Computed values

- Y$_{4}$Ta$_{16}$Bi$_{4}$Sb$_{5}$O$_{4}$ (Cmmm, No. 65): a learned potential, on a structure that the potential relaxed and DFT didn't volume after relaxation with a machine-learning interatomic potential instead of DFT 19.50 Å3/atom, energy of formation ΔE$_{f}$ from a machine-learned interatomic potential at the geometry optimized with that potential rather than DFT -0.870 eV atom⁻¹, MLIP energy above competing phases (MLIP-relaxed structure, no DFT relaxation) 163 meV/atom
- Ge$_{2}$B$_{2}$As$_{4}$O$_{13}$ (P1, No. 1): a learned potential, on a structure that the potential relaxed and DFT didn't volume after relaxation with a machine-learning interatomic potential instead of DFT 15.94 Å3/atom, energy of formation ΔE$_{f}$ from a machine-learned interatomic potential at the geometry optimized with that potential rather than DFT -1.773 eV atom⁻¹, MLIP energy above competing phases (MLIP-relaxed structure, no DFT relaxation) 98 meV/atom
- LiMgRhSi (F-43m, No. 216): a learned potential, on a structure that the potential relaxed and DFT didn't volume after relaxation with a machine-learning interatomic potential instead of DFT 13.43 Å3/atom, energy of formation ΔE$_{f}$ from a machine-learned interatomic potential at the geometry optimized with that potential rather than DFT -0.499 eV atom⁻¹, MLIP energy above competing phases (MLIP-relaxed structure, no DFT relaxation) 62 meV/atom
- ReAlSi (P4/mmm): a learned potential, on a structure that the potential relaxed and DFT didn't volume after relaxation with a machine-learning interatomic potential instead of DFT 13.43 Å3/atom, energy of formation ΔE$_{f}$ from a machine-learned interatomic potential at the geometry optimized with that potential rather than DFT -0.407 eV atom⁻¹, MLIP energy above competing phases (MLIP-relaxed structure, no DFT relaxation) 66 meV/atom
- NaLiLu2Si4O12 (I41/a): a learned potential, on a structure that the potential relaxed and DFT didn't volume after relaxation with a machine-learning interatomic potential instead of DFT 10.03 Å3/atom, energy of formation ΔE$_{f}$ from a machine-learned interatomic potential at the geometry optimized with that potential rather than DFT -3.229 eV atom⁻¹, MLIP energy above competing phases (MLIP-relaxed structure, no DFT relaxation) 99 meV/atom
- Mg$_{2}$Cu$_{3}$Be (R-3m, No. 166): a learned potential, on a structure that the potential relaxed and DFT didn't volume after relaxation with a machine-learning interatomic potential instead of DFT 13.40 Å3/atom, energy of formation ΔE$_{f}$ from a machine-learned interatomic potential at the geometry optimized with that potential rather than DFT -0.100 eV atom⁻¹, MLIP energy above competing phases (MLIP-relaxed structure, no DFT relaxation) 2 meV/atom
- BiGaZr6H2 (#225): a learned potential, on a structure that the potential relaxed and DFT didn't volume after relaxation with a machine-learning interatomic potential instead of DFT 17.31 Å3/atom, energy of formation ΔE$_{f}$ from a machine-learned interatomic potential at the geometry optimized with that potential rather than DFT -0.388 eV atom⁻¹, MLIP energy above competing phases (MLIP-relaxed structure, no DFT relaxation) 106 meV/atom
- W$_{2}$OsN (P6$_{3}$/mmc, No. 194): a learned potential, on a structure that the potential relaxed and DFT didn't volume after relaxation with a machine-learning interatomic potential instead of DFT 12.42 Å3/atom, energy of formation ΔE$_{f}$ from a machine-learned interatomic potential at the geometry optimized with that potential rather than DFT -0.153 eV atom⁻¹, MLIP energy above competing phases (MLIP-relaxed structure, no DFT relaxation) 36 meV/atom
- B$_{2}$CO$_{2}$F$_{6}$ (C2/m, No. 12): a learned potential, on a structure that the potential relaxed and DFT didn't volume after relaxation with a machine-learning interatomic potential instead of DFT 13.82 Å3/atom, energy of formation ΔE$_{f}$ from a machine-learned interatomic potential at the geometry optimized with that potential rather than DFT -2.592 eV atom⁻¹, MLIP energy above competing phases (MLIP-relaxed structure, no DFT relaxation) 14 meV/atom
- YSc$_{2}$O (R-3m, No. 166): a learned potential, on a structure that the potential relaxed and DFT didn't volume after relaxation with a machine-learning interatomic potential instead of DFT 19.01 Å3/atom, energy of formation ΔE$_{f}$ from a machine-learned interatomic potential at the geometry optimized with that potential rather than DFT -1.503 eV atom⁻¹, MLIP energy above competing phases (MLIP-relaxed structure, no DFT relaxation) 160 meV/atom
- V$_{6}$W$_{3}$Zn (R-3m, No. 166): a learned potential, on a structure that the potential relaxed and DFT didn't volume after relaxation with a machine-learning interatomic potential instead of DFT 14.35 Å3/atom, energy of formation ΔE$_{f}$ from a machine-learned interatomic potential at the geometry optimized with that potential rather than DFT 0.010 eV atom⁻¹, MLIP energy above competing phases (MLIP-relaxed structure, no DFT relaxation) 71 meV/atom
- Li$_{4}$Bi$_{2}$O (P4/mmm, No. 123): a learned potential, on a structure that the potential relaxed and DFT didn't volume after relaxation with a machine-learning interatomic potential instead of DFT 16.65 Å3/atom, energy of formation ΔE$_{f}$ from a machine-learned interatomic potential at the geometry optimized with that potential rather than DFT -1.093 eV atom⁻¹, MLIP energy above competing phases (MLIP-relaxed structure, no DFT relaxation) 52 meV/atom
- KNaSnSi$_{3}$As$_{6}$ (C2/c, No. 15): a learned potential, on a structure that the potential relaxed and DFT didn't volume after relaxation with a machine-learning interatomic potential instead of DFT 25.44 Å3/atom, energy of formation ΔE$_{f}$ from a machine-learned interatomic potential at the geometry optimized with that potential rather than DFT -0.262 eV atom⁻¹, MLIP energy above competing phases (MLIP-relaxed structure, no DFT relaxation) 17 meV/atom
- BaNbN$_{2}$ (P4/nmm, No. 129): a learned potential, on a structure that the potential relaxed and DFT didn't volume after relaxation with a machine-learning interatomic potential instead of DFT 16.82 Å3/atom, energy of formation ΔE$_{f}$ from a machine-learned interatomic potential at the geometry optimized with that potential rather than DFT -1.029 eV atom⁻¹, MLIP energy above competing phases (MLIP-relaxed structure, no DFT relaxation) 140 meV/atom
- Hf$_{2}$TiS$_{3}$Br$_{3}$ (Pmmn, No. 59): a learned potential, on a structure that the potential relaxed and DFT didn't volume after relaxation with a machine-learning interatomic potential instead of DFT 22.81 Å3/atom, energy of formation ΔE$_{f}$ from a machine-learned interatomic potential at the geometry optimized with that potential rather than DFT -1.619 eV atom⁻¹, MLIP energy above competing phases (MLIP-relaxed structure, no DFT relaxation) 51 meV/atom
- Hf$_{4}$Si (P4/mcc, No. 124): a learned potential, on a structure that the potential relaxed and DFT didn't volume after relaxation with a machine-learning interatomic potential instead of DFT 21.03 Å3/atom, energy of formation ΔE$_{f}$ from a machine-learned interatomic potential at the geometry optimized with that potential rather than DFT -0.251 eV atom⁻¹, MLIP energy above competing phases (MLIP-relaxed structure, no DFT relaxation) 213 meV/atom